Calculated properties

Calculations on an O atom (bonded to 2 In, 1 Ga and 1 Zn; 2.93 Å from the defect) at an O vacancy (charge +2; the missing O was bonded to 3 In; nearest metals In at 2.1 Å, In at 2.2 Å, In at 2.4 Å, Ga at 3.2 Å and In at 3.3 Å) in InGaZnO₄ (amorphous) with LAK on r2SCAN geometries (remark: such values missed their lab check; a learned potential made the glass) yield an oxygen-17 quadrupolar coupling C_Q of 2.83 MHz.
Calculations on a recoiling O atom in SiO₂ (α-quartz type, 2-fold Si coordination, 180 atoms per supercell, 0 K, a single 51.4 eV knock-on event about 3° off the compression direction of one of the atom's bonds, at 3° to the vector to a bonded atom and 71° to the c axis, aimed 0.1 Å wide of the Si atom 1.6 Å downrange) with r2SCAN molecular dynamics (remark: the pseudopotentials are a few % off in the closest collision) yield a time to peak potential energy of 58.2 fs, a PKA displacement at the potential energy maximum of 2.41 Å, a minimum O–O distance reached in the cell of 1.38 Å, a d_min(O–Si) reached in the cell of 0.95 Å and a minimum Si–Si distance reached in the cell of 1.86 Å.
Calculations on a Zn atom (bonded to 4 O; 3.74 Å from the defect) at an O vacancy with one H 3.9 Å away (charge -1; as H on metal; the missing O was bonded to 1 Ga and 3 Zn; the metals nearest to the vacant site are Zn at 1.5 Å, Zn at 1.6 Å, Zn at 1.8 Å, Zn at 2.0 Å and Zn at 3.3 Å) in amorphous oxide of Ga and Zn in the atomic ratio 1:2 with LAK on r2SCAN geometries (remark: such values missed their lab check; a learned potential made the glass; metals trap two of the electrons, and in HSE06 such forms are almost never as stable as charge +1) yield a ⁶⁷Zn NMR quadrupolar coupling parameter C_Q of -21.1 MHz.
With r2SCAN with a full core hole, we obtain for an O atom (neighbours Ga at 1.75 Å (which has 3 O), In at 2.15 Å (5 O), In at 2.26 Å (7 O); 2.79 Å from the defect) at an O vacancy (charge +2; the missing O was bonded to 2 Ga; nearest metals Ga at 2.2 Å, Ga at 2.7 Å, Ga at 2.9 Å, In at 3.4 Å and In at 3.5 Å) in amorphous oxide of In and Ga in the atomic ratio 1:2 (1 eV broadening, energies calibrated against the measured ZnO peak) (remark: not checked against measurements; a learned potential made the glass) an absolute height of the 1st of 5 peaks in the oxygen K-edge absorption spectrum of 0.86 Mb, an oxygen K-edge photoabsorption cross section at peak 2 of 5 of 0.85 Mb, an oxygen K-edge X-ray absorption cross section at peak 3 of 5 of 0.54 Mb, a σ_abs at the 4th of 5 O K-edge maxima of 0.70 Mb and a σ_abs at the 5th of 5 O K-edge maxima of 0.42 Mb.
With r2SCAN+rVV10, we obtain for the reaction Si-CH3 + CH3OH → Si-OCH3 + CH4 of one molecule with one Si-CH3 bond in hydrogenated amorphous SiC with 42 atomic percent hydrogen (simulated as Si₄₀C₄₄H₆₀) (one representative 1.86 Å bond, the attacked silicon having 4 C neighbours and the leaving C having 3 H and 1 Si neighbours at 107°, 113° and 114° from the bond, at the transition state) (remark: the glass is a bond-switching model) a partial charge of the attacked silicon from Bader analysis of 2.66 e, a QTAIM charge of the leaving C atom of -0.51 e, a QTAIM charge of the molecule's O atom of -1.28 e and a net Bader charge on the transferring H of 0.52 e.
With optB88-vdW//rev-vdW-DF2, we obtain for the reaction Mo((CH3)3CN)2(N(CH3)2)2* → Mo((CH3)3CN)2(CH3NCH2)(N(CH3)2)* + H* on Mo(321) precovered with 1.8 (CH3)3CN per nm² (A = 1.67 nm²) (remark: the same calculation in rev-vdW-DF2 missed its lab check on clean surfaces' barriers; the clean surface's value is doubtful) a transition-state energy relative to that on the clean surface, both referenced to the gas phase of 0.95 eV.
With r²SCAN, we obtain for VAl₃ in I4/mmm, tetragonal (D0₂₂, shear (001)/[110], all other stress components relaxed) (remark: run without spin, though a magnetic state lies lower at the highest stress; past the first instability in r2SCAN) a deformation energy (21% strain in shear) of 203.4 meV per atom, a deformation energy (24.5% strain in shear) of 261.5 meV per atom and a deformation energy (28% strain in shear) of 317.9 meV per atom.
Calculations on the reaction SiH3CH3* → SiH2CH3* + H* on Ni/Si-terminated NiSi(111) precovered with 1.9 dmap per nm² (1.54 nm² cell, dmap: 1-dimethylamino-2-propoxide) with optB88-vdW//rev-vdW-DF2 (remark: the same calculation in rev-vdW-DF2 missed its lab check on clean surfaces' barriers; an adsorbed state may be short-lived; the layer has a lower arrangement that the search missed; the saddle has no imaginary mode on a rigid slab; the barrier may be too low, as DFT didn't follow the whole path) yield an activation energy (E_a) relative to the adsorbed reactant state of 0.10 eV.
With r²SCAN, we obtain for an O atom (bonded to 2 In and 1 Zn; 2.77 Å from the defect) at an O vacancy (charge +2; the missing O was bonded to 3 In and 1 Zn; nearest metals In at 2.3 Å, Zn at 2.4 Å, In at 2.7 Å, In at 2.8 Å and In at 3.0 Å) in amorphous oxide of In and Zn in the atomic ratio 2:1 (remark: not checked against measurements; a learned potential made the glass; includes a lasting rearrangement of the glass; without the cell's charged background, about 0.2 eV higher per unit of positive charge; with the core hole its sign may differ) an initial-state ΔBE(O 1s) vs. the O mean in the defect-free film of 0.41 eV and an O 1s binding energy shift in the initial-state approximation, relative to the same atom without the defect of 0.24 eV.
Calculations on an O atom (bonded to 1 In, 1 Ga and 1 Zn; 3.10 Å from the defect) at an O vacancy holding one H (charge +1; as H on metal; the missing O was bonded to 2 In, 1 Ga and 1 Zn; nearest metals Zn at 2.0 Å, In at 2.2 Å, In at 2.3 Å, Ga at 2.5 Å and In at 3.3 Å) in amorphous In-Ga-Zn-O (In:Ga:Zn = 1:2:1) with r²SCAN (remark: not checked against measurements; a learned potential made the glass; without the cell's charged background, about 0.2 eV higher per unit of positive charge; with the core hole its sign may differ) yield an initial-state ΔBE(O 1s) vs. the O mean in the defect-free film of -0.29 eV and an O 1s binding energy shift in the initial-state approximation, relative to the same atom without the defect of -0.02 eV.
With HSE, we obtain for a Ge DB (back bonds: 2 Ge, 1 O) + H near the GeO₂/Ge(001) interface (at a depth of 0.8 Å in the Ge from interface 1) (remark: one site in one model; a lower structure may be missing; not checked against measurements) a H binding energy for a Fermi level at the top of the Ge valence band, measured from interstitial H lying 6.3 Å into the Ge (positive means bound) of 1.95 eV, a binding energy with respect to the hydrogen interstitial 6.3 Å deep in the germanium (positive when bound) for a Fermi level in the middle of the germanium band gap of 2.20 eV and a binding energy E_b vs. H_i located 6.3 Å into the Ge (E_F at the Ge CBM, positive = bound) of 1.53 eV.
With optB88-vdW//rev-vdW-DF2, we obtain for the reaction Ru(cod)(CO)3* + O* → Ru(CO)3* + cyclo[CH(O)CH2CH2CHCHCH2CH2CH]* on Ru(0001) precovered with 7.5 O per nm² (1.59 nm² cell, cod: 1,5-cyclooctadiene) (remark: the same calculation in rev-vdW-DF2 missed its lab check on clean surfaces' barriers; a ligand is bound by another atom than usual; the barrier may be far too high, as the path may not begin at the reactant's lowest pose; the path's real top is probably higher; only an estimate, as no saddle converged) an E_act vs. separately adsorbed reactants of 3.45 eV.